| Formula | Space group | Case | Method | Electron affinity [eV] | experimental value |
|---|---|---|---|---|---|
| InAlPAs | Pm | (010)-oriented surface, t_film = 14.3 Å | DFT (PBE) | 4.20 | - |
| BN | Fmm2 | 2D slab, 1 monolayer | rSCAN | 0.88 | BN (cubic, F-43m): electron affinity -0.3 eV |